Computed values

r²SCAN+rVV10 run on α-cristobalite SiO2(101) slab with 4.9 surface F per nm² plus 2 F in place of each of 2.5 O per nm², 1.63 nm^2 surface supercell (remark: from a provisional projection) finished: ⟨ICOHP⟩ of F–Si bonds, added F bound to 1 Si = -9.09 eV, mean BO(F–Si) by ICOBI, added F bonded to 1 Si = 0.67
B2GP-PLYP-D3(BJ)//ωB97X-D3(BJ) run on dissociative electron ionisation of an isolated Te(OH)2 molecule into Te(OH)⁺, neutral OH and 2 outgoing electrons (remark: not checked against measurements) finished: thermochemical threshold at 0 K = 11.35 eV
PBEsol ΔSCF on r²SCAN geometries run on β-silicon nitride (P6_3/m, #176), Sn_{Si}, charge -2, atom: N with 2 Si at 1.62 Å, 1.8 Å from the defect (remark: such values missed their lab check) finished: N 1s core-level shift relative to the same site in the perfect crystal = -3.37 eV, N 1s XPS chemical shift vs. the mean of all nitrogen sites in the defect-free crystal = -3.66 eV
rev-vdW-DF2 run on gaseous ZnC8H19NO, the monomer of Zn2(C6H14NO)2(Et)2 (C6H14NO has SMILES CC([O-])CCN(C)C), from the crystal with space group P-1, 2 formula units per primitive cell finished: total dipole moment = 4.12 D, lowest harmonic wavenumber = 28 1/cm
r2SCAN meta-GGA run on amorphous GaZnO_x (Ga/Zn = 1/5), Zn atom (bonded to 3 O; to 4 O without the defect; 2.64 Å from the defect) at an O vacancy (charge +2; the missing O was bonded to 1 Ga and 2 Zn; nearest metals Zn at 2.3 Å, Zn at 2.6 Å, Zn at 2.7 Å, Zn at 2.7 Å and Ga at 3.1 Å) (remark: such values missed their lab check; a learned potential made the glass; includes a lasting rearrangement of the glass) finished: nuclear quadrupole coupling constant C_Q of ⁶⁷Zn = 53.7 MHz, quadrupole asymmetry parameter η = 0.49
HSE06 on r²SCAN+rVV10 geometries run on a 6-layer stack of MoSe2 in AbA BcB CaC AbA BcB CaC stacking, sites lettered from the bottom, anions in capitals (remark: not checked against measurements) finished: avg. ESP at layer 2 atoms minus avg. ESP at layer 1 atoms (bottom-up numbering) = -38.8 mV, avg. ESP at layer 3 atoms minus avg. ESP at layer 2 atoms (bottom-up numbering) = -48.2 mV, avg. ESP at layer 4 atoms minus avg. ESP at layer 3 atoms (bottom-up numbering) = -48.7 mV, avg. ESP at layer 5 atoms minus avg. ESP at layer 4 atoms (bottom-up numbering) = -48.8 mV, avg. ESP at layer 6 atoms minus avg. ESP at layer 5 atoms (bottom-up numbering) = -54.8 mV
one-shot HSE06 on r²SCAN+rVV10 orbitals and geometries run on a free-standing (11-20) film of 10 cation layers cut from wurtzite (P63mc) GaN, with 3 HF taken up on each face per 29 Å² cell (remark: not checked against measurements; some molecules are loosely bound and turn easily; sensitive to the arrangement of H; the k-mesh can miss a band edge) finished: bulk-referenced EA on the higher-vacuum-level side of the slab = 5.15 eV, bulk-referenced electron affinity (lower-vacuum-level side) = 3.89 eV
PBEsol on HSE06 geometries run on InGaZnO4 (P2/m), S on O's site, Ga and Zn ordered in rows, charge +1, spin 1/2, on the O site with 2 Ga and 2 Zn at a mean 2.03 Å, about Cs symmetry, nucleus: Zn with 4 O at 1.91 to 2.02 Å and 1 S at 2.46 Å, 2.46 Å from the atom with the most spin (remark: this charge is never the stable one; the isotropic part lacks core polarization) finished: isotropic part of the zinc-67 hyperfine coupling = -15.5 MHz, ⁶⁷Zn dipolar hyperfine coupling T (A∥ = a_iso + 2T) = 6.64 MHz
TASK on r²SCAN geometries run on InP (F-43m) at a substitutional Ge doping level of 6.1×10²⁰ cm⁻³ (P-site dopant fraction x = 3.12%), ordered neutral dopants, r2SCAN+rVV10 lattice parameters of the pristine host, spin-orbit coupling neglected (remark: the same calculation in HSE06 missed its lab check) finished: rigid-band blue shift of the absorption edge of the undoped host at the same hole density = 0.329 eV, optical m* (undoped host, RBA, same hole density p) = 0.497 m_0, unscreened plasmon energy of the undoped host at matched hole density in the rigid-band approximation (RBA) = 1.30 eV
r²SCAN-D4/SMD//B3LYP-D4 with no outer waters run on formation of [Ge(C6H4O2)(OH)4]²⁻ and 2 H2O from [Ge(OH)6]²⁻ and C6H6O2 in aqueous solution, ligand, in any protonation state: catecholate (remark: not checked against measurements, and ωB97M-V/SMD's mean absolute error on binding constants is 8.1 log units) finished: decimal logarithm of the equilibrium constant K at 25 °C = 13.8
PBEsol (partly with r²SCAN force constants) + T-matrix and Boltzmann transport run on zinc-blende gallium phosphide, phosphorus vacancies, [defect] = 1×10²⁰ cm⁻³, q = +3, ignoring scattering from mobile carriers (remark: the same calculation in r2SCAN missed its lab check on dopants that give free carriers; the defect's scattering is probably a little low; a lower structure may have been missed; this charge state may not be the stable one) finished: thermal conductivity (lattice part, 200 K) = 34.3 W m-1 K-1, thermal conductivity (lattice part, 400 K) = 20.3 W m-1 K-1, thermal conductivity (lattice part, 600 K) = 15.0 W m-1 K-1
rev-vdW-DF2 run on AlCl3I surface species on an Al3Ti(110) slab with aluminum termination (remark: this method missed its lab check; some starts fell apart, so it may be short-lived) finished: formation energy taking Al(s), HCl(g), HI(g) and H2(g) as the reference states = -5.80 eV